First-principles data

Compound	System	Functional	Surface deformation energy [eV]	ΔE_def of the adsorbate [eV]	Interaction energy between the distorted adsorbate and distorted surface [eV]	ΔEc,nl on adsorption (nonlocal dispersion term) [eV]	Change in zero-point vibrational energy on adsorption [eV]	ω_max of the adsorbate (harmonic) [cm^-1]
TaCl5 adsorption on NH2- and H-covered Si(100)-2×1, one NH2 and one H per dimer, all NH2 on the same side of the row	adsorbed as the whole molecule, 0.85 per square nanometre	r2SCAN+rVV10	0.39	0.48	-2.49	-0.45	0.02	388